First-principles data

## SnNb3Se6 (P6322)
DFT (r2SCAN) results
R at λ = 450 nm: 42 %
R at λ = 550 nm: 37 %
R at λ = 633 nm: 38 %
R at λ = 650 nm: 39 %

## YNi4In8 (I4/mmm)
DFT (r2SCAN) results
R at λ = 450 nm: 51 %
R at λ = 550 nm: 56 %
R at λ = 633 nm: 55 %
R at λ = 650 nm: 54 %

## Sr2RhPt3Ga4 (P-4m2)
DFT (r2SCAN) results
R at λ = 450 nm: 53 %
R at λ = 550 nm: 62 %
R at λ = 633 nm: 62 %
R at λ = 650 nm: 62 %

## Zr5N2 (C2/c)
DFT (r2SCAN) results
R at λ = 450 nm: 45 %
R at λ = 550 nm: 47 %
R at λ = 633 nm: 51 %
R at λ = 650 nm: 51 %